| crystal | space group | method | bulk elastic modulus [GPa] |
|---|---|---|---|
| Ni1 Rh5 | No. 187 | PET-OMat-S (machine-learned potential) | 228 |